First-principles data

ωB97M-V//r²SCAN+rVV10 predicts that SiH4/H:4H-SiC(000-1), with each top-layer C bonded to a single H (coverage 1.02 per nm², intact) (remark: not checked against measurements) has an E_slab+ads − E_slab − E_ads,free of -0.21 eV.

PBEsol + Boltzmann transport with a constant relaxation time gives monoclinic Nb6C5 (C2/m) (r2SCAN structure, axes c < a < b) (remark: the same calculation in r2SCAN missed its lab check on Hall coefficients for a constant mean free path) an orientationally averaged weak-field ordinary Hall coefficient at 295 K of -1.55 ×10⁻¹⁰ m³/C.

GGA-PBEsol predicts that the band of the antisymmetric Hf-Cl stretch of Cl bonded to Hf (one mode per cell) at the reacting site before the step O-HfCl3* + H2S → O-HfCl2(SH)* + HCl (earlier: HfCl4 binds at O-H and loses Cl as HCl) on α-cristobalite SiO2(101) surface with 4.9 single silanol groups per nm² (1.6 nm² cell) (remark: such values missed their lab check in r2SCAN+rVV10; less sure, as it couples to atoms that were held) has a harmonic vibrational frequency of 348 1/cm.

transition-state theory on r²SCAN-D4//PBE0-D3(BJ) gives the gas-phase reaction BCl2(OEt) → BCl2(OH) + C2H4 (remark: not checked against measurements) a log10[k∞(200 °C)/s⁻¹] of -12.1, a log10[k∞(300 °C)/s⁻¹] of -7.5 and a log10[k∞(400 °C)/s⁻¹] of -4.4.

r²SCAN gives N4Si3 (P6_3/m) (β-Si3N4-type structure, in uniaxial strain normal to (11-20), lateral lattice held) (remark: not checked against measurements) an ideal strength with lateral strains fixed at zero (first peak in true stress) of 58.1 GPa, an engineering tensile strain at peak stress of 20 % and an ideal strength normalized by the longitudinal modulus of 0.132.

HSE06 ΔSCF on r²SCAN+rVV10 geometries predicts that a surface O atom (bonded to 2 Zr, and to Si of the adsorbate; 0.1 Å above the adsorbate-free surface's top heavy atom) beside reacted SiH2Cl2 (split into ClH2Si (on O and Zr) and Cl (on Zr)) on bare monoclinic-phase ZrO2 (-111) substrate (coverage 0.75 per nm²) (remark: its lab check passed, but had no case like this; other products may be lower) has an O 1s BE (vs. E_vac of the adsorbate-free surface, one-point calibration to experiment) of 536.42 eV and an O 1s binding energy shift relative to the substrate peak of 1.24 eV.

RPBE on rescaled r²SCAN geometries predicts that interstitial H (H_i) in B2Ti (P6/mmm) (under 1 bar of H2, if no compound forms) (remark: not checked against measurements) has a log10 of the equilibrium concentration of dissolved H in atoms per host atom at 100 °C of -25.7, a log10 of the equilibrium concentration of dissolved H in atoms per host atom at 400 °C of -15.8 and a log10 of the equilibrium concentration of dissolved H in atoms per host atom at 800 °C of -11.2.

vdW-DF2 gives RuCp2 adsorbed on bare NiSi(010), in the setting Pnma, whose b is the shortest axis (coverage 0.89 per nm², intact) (remark: not checked against measurements; the thin slab distorts; the surface is metastable, as it has a lower form; at best metastable, as a reacted form is lower in r2SCAN+rVV10) an E_slab+ads − E_slab − E_ads,free of -0.51 eV.

HSE gives interstitial H near the interface of amorphous ZrO2 on amorphous Al2O3 (2.8 Å into the amorphous ZrO2 from interface 1, bonded to 1 O at charge +1, bonded to 2 Zr at charge -1) (remark: one site in one model; the H stays a proton, with its electrons on the stack's own atoms; its depth differs with its charge; this method missed its lab check) a U_eff = E(q+1) + E(q−1) − 2E(q) at q = 0 of -1.43 eV.

r²SCAN+rVV10//rev-vdW-DF2 gives CH adsorbed on the Si-terminated (112) surface of tetragonal MoSi2 precovered with Si at 7.3 nm⁻² (1.24 nm² cell) (remark: the same calculation in rev-vdW-DF2 missed its lab check on clean surfaces; the surface itself rearranges; the search may have missed a lower arrangement of the layer) a shift in adsorption energy vs. the clean surface (positive if weaker) of 0.33 eV.

rev-vdW-DF2 predicts that the reaction Mo((CH3)3CN)2(NH2)* → Mo((CH3)3CNH)((CH3)3CN)(NH)* on Mo/N-terminated β-Mo2N(001) (remark: this method puts whole depositions too far uphill; the program warned about an electronic state) has a reaction energy with each species adsorbed separately of 0.22 eV.

r²SCAN predicts that slip by 1/6[11-2] on (111) in Cu (Fm-3m) (remark: not checked against measurements) has an unstable stacking fault energy γ_usf with relaxation only normal to the slip plane of 187 mJ/m², a fraction of the full slip at which the generalized stacking fault energy peaks, relaxed only along the normal of 0.53, an ideal shear strength (atoms relaxed only normal to the slip plane) of 3.80 GPa and a γ-surface energy at the full slip vector, atoms relaxed only perpendicular to the slip plane of 48.4 mJ/m².

r²SCAN+rVV10 predicts that the 180° domain wall on the (10-10) plane in wurtzite Al0.583Ga0.417N (the zigzag inversion boundary IDB*, one random arrangement of 216 sites) (remark: not checked against measurements) has a wall energy of 301 mJ/m² and an average domain wall migration barrier per unit area for a one-step advance of a flat wall of 567 mJ/m².

HSEsol predicts that Sn substituting for In adjacent to Li substituting for Zn (SnIn–LiZn) in GaInO4Zn (P2/m) (with its cations ordered, in its lowest form at each charge) (remark: the pair may not be bound; the supercell may bias an open shell's anisotropy; not checked against measurements) has a minimum principal component of the elastic dipole tensor, charge state +1, Fermi level at the valence band maximum (positive for expansion) of -3.6 eV, a second-largest principal value of the elastic dipole tensor Pij at q = +1 with the Fermi level at the valence band edge (positive sign for expansion) of -2.5 eV and a P1 in the +1 charge state for EF = Ev (elastic dipole principal values ordered P1 ≥ P2 ≥ P3, positive for dilatation of the crystal) of 0.9 eV.

r²SCAN predicts that Ta substituting for Hf adjacent to C substituting for O (TaHf–CO) in HfO4Zr (Pc) (polar orthorhombic phase, Hf and Zr in alternate (001) planes, charge -1, at a 4-fold site of O, C1 symmetry, atom: the defect's C, with 1 Ta, 2 Zr, 1 Hf and 4 O as neighbours) has an Einstein wavenumber ν̃_E in the stiffest direction with the remaining atoms held fixed of 873 1/cm, a middle principal Einstein frequency of the atom with the rest of the lattice held fixed of 651 1/cm and a ν̃_E (softest axis, all other atoms fixed) of 592 1/cm.

r²SCAN + transition-state theory gives interstitial hydrogen in amorphous indium gallium zinc oxide (In:Ga:Zn = 4:1:1) (174-atom sample no. 5) (remark: a learned potential made the glass; not checked against measurements) a D(H⁺)/D(D⁺) at 100 °C of 2.9, a D(H⁺)/D(D⁺) at 200 °C of 2.0, a D(H⁺)/D(D⁺) at 300 °C of 1.7 and a D(H⁺)/D(D⁺) at 400 °C of 1.6.

r²SCAN+rVV10 gives Sn(NMe2)4 adsorbed on bare MgO(100) (coverage 0.71 per nm², intact) a shortest N(adsorbate)-Mg(surface) bond length of 2.25 Å, a shortest Sn(adsorbate)-O(surface) bond length of 2.25 Å, a maximum change in Sn–N bond length upon adsorption of 0.121 Å, a maximum change in C–N bond length upon adsorption of 0.020 Å and a maximum change in C–H bond length upon adsorption of -0.014 Å.

r²SCAN+rVV10 gives adsorbed HCl on amorphous Ta2O5 at an OH coverage of 4.7 groups per nm² (coverage 0.79 per nm², intact) (remark: one small patch, and a learned potential made the glass; the surface is metastable, as it has a lower form; at best metastable, as a reacted form is lower in r2SCAN+rVV10) a shortest Cl-H···O hydrogen bond length, from adsorbate H to acceptor O of 1.77 Å and a maximum change in Cl–H bond length upon adsorption of 0.039 Å.

HSE06 on r²SCAN+rVV10 geometries predicts that wz-GaN:Ca,Ta with 4.17% Ca and 2.08% Ta as percentages of all cation sites (stress-free, one quasi-random Ga45Ca2TaN48 cell, uniform polarization reversal through the layered hexagonal structure) has a calculated energy band gap (at the transition state) of 2.61 eV.

B3LYP-D4/C-PCM gives the first intermediate in the aqueous cleavage of the Si-Si bond of SiH2(OH)-SiH3 (a cluster model of silicon) by HF2⁻ (3 further explicit waters, etchant at 1 mol/L, associative path; at this point: adduct) a d(Si–Si) for the bond to the leaving group of 2.358 Å, a Si-F bond length (entering group) of 1.783 Å and a ∠(new ligand–central atom–leaving group) of 88 degrees.

ωB97X-D3(BJ) predicts that gaseous RhCp(OH2)⁺ (doublet, cation of: aqua(cyclopentadienyl)rhodium) has a shortest Rh–C bond length (central atom to ligand) of 2.134 Å, a center-to-ligand d_max(Rh–C) of 2.227 Å, a Rh–O distance of 2.158 Å and an angle subtended at Rh by the cyclopentadienyl ring centre and the O atom of 143 degrees.

LAK with a full core hole on r²SCAN geometries predicts that an O atom (of a hydroxyl; neighbours Zn at 1.98 Å (which has 4 O), In at 2.19 Å (5 O), In at 2.53 Å (6 O); H at 0.970 Å; 0.97 Å from the defect) at interstitial H (charge +1; as a hydroxyl; nearest metals Zn at 2.3 Å, In at 2.6 Å, In at 2.8 Å, Ga at 2.8 Å and Zn at 3.3 Å) in amorphous multicomponent oxide with In, Ga and Zn cations in a mole ratio of 1:1:2 (remark: such values missed their lab check; a learned potential made the glass) has an O K-edge absorption onset shift relative to the same atom without the defect of 2.30 eV and a centre-of-gravity shift of the O K-edge absorption spectrum with respect to the same atom in the defect-free cell of 0.81 eV.

GGA-PBEsol predicts that [1-210](50-52) STGB of hcp Ru (remark: not checked against measurements) has a work of separation of 5.31 J/m².

PW6B95-D3(BJ)//ωB97X-D3(BJ) predicts that the gas-phase protolysis SiH3N(CH3)2 + CH3OH → SiH2(N(CH3)2)(OCH3) + H2 (remark: the same calculation in ωB97M-V missed its lab check on activation energies) has an activation enthalpy ΔH‡ at 298 K for the singlet pathway from isolated reactants of 108.5 kJ mol⁻¹.